Calculations on C20H14N4O4 (P-1, No. 2) with r2SCAN+rVV10 yield a m_e* at 13° from [1−1−1] of 1.3 m_0, a m_e* at 9° from [11−1] of 4.7 m_0 and a m_e* at 19° from [101] of 24 m_0.